Simulation summary

LDA run on hexagonal Ba2TlPCl2 (No. 187), +1.5% isotropic strain within the (0001) plane (remark: doubtful) finished: harmonic mean of the directional hole effective masses = 1.016 m_e
HSE06+D3 run on C5H9NO6S (P-1), -1.5% uniaxial strain along [001] (remark: doubtful) finished: harmonic mean of the directional hole effective masses = 8.321 m_e
r2SCAN run on InGa6N7 (R3m), -0.5% uniaxial strain along [1-100] finished: harmonic mean of the directional hole effective masses = 0.625 m_e, energy difference ΔE with respect to the unstrained lattice = 0.277 meV/atom, σ_uniaxial (tensile > 0) = -1.289 GPa
PBEsol run on LuGaO3 (C2/m) (remark: doubtful) finished: harmonic mean of the directional hole effective masses = 1.276 m_e
mBJ run on trigonal CdMg7S6Se2 (No. 156) finished: harmonic mean of the directional hole effective masses = 0.844 m_e
PBEsol run on orthorhombic YGeNO2 (No. 24), at the lattice parameters of YTiNO2 finished: harmonic mean of the directional hole effective masses = 1.528 m_e
PBEsol run on Ag2HfSeO6 (Fm-3m) (remark: doubtful: two programs disagree under PBEsol) finished: harmonic mean of the directional hole effective masses = 2.560 m_e
HSE06+D3 run on monoclinic C4SeS5 (No. 7), pressurized to 2 GPa (remark: doubtful) finished: harmonic mean of the directional hole effective masses = 2.011 m_e
PBEsol run on tetragonal NaAlTiSe4 (No. 82) (remark: doubtful) finished: harmonic mean of the directional hole effective masses = 1.471 m_e
AM05 run on tetragonal Pb4MgS3Se2 (No. 107), under +1.5% shear between [100] and [001] (remark: doubtful: the cells may differ in a second way, such as a distortion that only some of them made, so their differences needn't come from the stated change) finished: harmonic mean of the directional hole effective masses = 0.278 m_e
BEEF-vdW run on Cd2AlIn3Se8 (R-3m) (remark: doubtful) finished: harmonic mean of the directional hole effective masses = 0.926 m_e
r2SCAN run on cubic KBaAs (No. 216) (remark: doubtful) finished: harmonic mean of the directional hole effective masses = 1.274 m_e
mBJ run on Sr2HfPtO6 (Fm-3m) (remark: doubtful) finished: harmonic mean of the directional hole effective masses = 1.954 m_e
TASK run on Ga2Al2SbAs3 (P3m1) finished: harmonic mean of the directional hole effective masses = 0.264 m_e
PBEsol run on YTaO4 (Cmc21), +1.5% uniaxial strain along [001] (remark: doubtful) finished: harmonic mean of the directional hole effective masses = 2.206 m_e
r2SCAN run on monoclinic Pb3SnSeTe2S (No. 5) finished: harmonic mean of the directional hole effective masses = 0.138 m_e